Calculated properties

ScRu2Sn2 in Pmmn, No. 59 | r2SCAN meta-GGA | volume-specific absorption cross-section σ_abs/V of a small sphere in H₂O (400–700 nm) 16 μm²/μm³ | volume-specific absorption cross-section σ_abs/V of a small sphere in H₂O (700–1350 nm) 6.8 μm²/μm³
cubic K2SiF6 in Fm-3m | r2SCAN + spin-orbit coupling | energy separation between the VBM and the split-off band 0.033 eV | spin splitting ΔEVB 0.00 meV | spin-splitting parameter α of the valence band 0.00 eV Å | conduction band spin-splitting energy 0.00 meV | conduction-band spin-splitting coefficient α 0.00 eV Å